DFT results

r²SCAN+rVV10 gives CaInSb (I4/mmm, no. 139) a V/N of 28.4 Å3/atom.

r²SCAN predicts that La<sub>2</sub>CuIn<sub>3</sub> (Pmm2, no. 25) has a μ<sub>0M</sub> of 0.026 T and a spin polarisation at the Fermi level of -3 %.

HSE06 predicts that Na<sub>2</sub>GaCrF<sub>8</sub> (Cmmm, no. 65) has a calculated direct gap E<sub>g</sub>^dir of 5.26 eV.

r²SCAN predicts that ZnAl<sub>5</sub>S<sub>8</sub> (F-43m, no. 216) has an average Zn Bader charge of 0.96 e, an average Al Bader charge of 2.31 e and an average S Bader charge of -1.57 e.

r²SCAN predicts that Sr2MgZn3Ge4 (P-4m2) has a bare intraband plasma frequency ħω_p of 4.85 eV, a smallest principal Drude plasma energy ħω_p of 1.44 eV, a lowest plasmon frequency of 13.30 eV, a solar absorptance α<sub>s</sub> (opaque) of 46 %, a fraction of daylight transmitted by a 10-nm-thick film of 25 % and a width of the photon-energy range with hyperbolic dispersion of 0.53 eV.

r²SCAN predicts that Hf<sub>3</sub>Zr<sub>2</sub>As<sub>2</sub> (C2/m, no. 12) has a CIE L* of 77, a CIELAB a* of 0.00, a CIELAB b* of 3 and a CIELAB chroma of 3.

r²SCAN gives YMgNi<sub>4</sub> (F-43m, no. 216) a Fermi-level density of states of 0.60 per eV per atom.

r²SCAN shifted to the HSE06 gap gives Al<sub>2</sub>SnO<sub>4</sub> (Ama2, no. 40) a long-wavelength index of refraction of 1.85, an ion-clamped dielectric constant of 3.41, a refractive index at a wavelength of 589 nm of 1.89, a static electronic birefringence of 0.087, a birefringence at a wavelength of 589 nm of 0.103 and an Abbe number V<sub>d</sub> of 26.